| Crystal | Space group | Functional | Result |
|---|---|---|---|
| CdHg3Cl8 | P-42m | PBEsol+D3(BJ) | mean electron mass 0.33 m_e |
| cubic CuGa2 | Fm-3m | DFT (PBEsol) | energy of formation -0.11 eV/atom |